Calculated properties

At the r²SCAN+rVV10 level, a neutral K vacancy in K2AgCoH6 (P-3m1) (30-atom cell) shows a net spin moment of the cell of 1 μB and a largest spin moment on one atom of 0.368 μB.
According to GGA-PBEsol, the point defect Ga_Pb (site 1 of 3) in Ti₄Pb₃SrO₁₂ (Amm2) (sublattice concentration 1/6) (remark: doubtful: it relaxed to a cell whose proportions differ from the given one's by over 8%) has a net spin moment of the cell of 1 μB and a largest spin moment on one atom of 0.212 μB.